According to r²SCAN-D4//ωB97X-D3(BJ), the gas-phase dissociative electron attachment e⁻ + CF3CH2I → CF3CHI + H⁻ (parent molecule: 1,1,1-trifluoro-2-iodoethane) (remark: not checked against measurements) has a thermochemical threshold energy at 0 K of 3.34 eV.
At the PBE0-D3(BJ)//ωB97X-D3(BJ) level, the gas-phase dissociative ionization e⁻ + GaMe(CF3) → GaMe⁺ + CF3 + 2 e⁻ (remark: not checked against measurements) shows a thermochemical threshold energy at 0 K of 9.12 eV.
At the PBE0-D3(BJ)//ωB97X-D3(BJ) level, the InH⁺ + OH + 2e⁻ channel in electron ionization of gas-phase InH(OH) (remark: not checked against measurements) shows a thermochemical threshold energy at 0 K of 10.32 eV.
According to CCSD(T)//ωB97X-D3(BJ), the gas-phase ion-pair formation e⁻ + Si(vinyl)F3 → Si(vinyl)F2⁺ + F⁻ + e⁻ (remark: not checked against measurements) has a thermochemical threshold energy at 0 K of 11.19 eV.
At the ωB97M-V//ωB97X-D3(BJ) level, dissociative electron attachment to gas-phase Fe(CO)₅ producing Fe(CO)₄⁻ and CO (remark: not checked against measurements; the double hybrid and the other functionals disagree) shows a thermochemical threshold energy at 0 K of -0.59 eV.
At the B2GP-PLYP-D3(BJ)//ωB97X-D3(BJ) level, dissociative ionization of gas-phase WF₂(OH) by electron impact to give WF(OH)⁺ + F + 2e⁻ (remark: not checked against measurements; a ground state's spin is unsure) shows a thermochemical threshold energy at 0 K of 12.94 eV.
At the r²SCAN-D4//ωB97X-D3(BJ) level, dissociative electron attachment to gas-phase Fe(CO)₃(NH₃) producing Fe(CO)₂(NH₃)⁻ and CO (remark: not checked against measurements; a ground state's spin is unsure) shows a thermochemical threshold energy at 0 K of 1.33 eV.
According to B2GP-PLYP-D3(BJ)//ωB97X-D3(BJ), ion-pair production in the gas phase (e + Si(CF₃)F₂ → CF₃⁺ + SiF₂⁻ + e) (remark: not checked against measurements) has a thermochemical threshold energy at 0 K of 10.20 eV.
According to CCSD(T)//ωB97X-D3(BJ), the gas-phase ion-pair formation e⁻ + Zr(SH) → Zr⁺ + SH⁻ + e⁻ (remark: not checked against measurements; a ground state's spin is unsure; an atom's spin-orbit lowering may be too small; the neutral has a lower form) has a thermochemical threshold energy at 0 K of 7.69 eV.
At the PBE0-D3(BJ)//ωB97X-D3(BJ) level, dissociative ionization of gas-phase TiF(OH) by electron impact to give Ti(OH)⁺ + F + 2e⁻ (remark: not checked against measurements; an electronic state is unsure) shows a thermochemical threshold energy at 0 K of 12.87 eV.
According to PBE0-D3(BJ)//ωB97X-D3(BJ), the gas-phase dissociative electron attachment e⁻ + CuH(vtms) → CuH⁻ + SiMe3(vinyl) (vtms: vinyltrimethylsilane) (remark: not checked against measurements) has a thermochemical threshold energy at 0 K of 0.80 eV.
According to PBE0-D3(BJ)//ωB97X-D3(BJ), dissociative ionization of gaseous IF₄ into IF₃ + F⁺ + 2 e⁻ by electron impact (remark: not checked against measurements) has a thermochemical threshold energy at 0 K of 19.37 eV.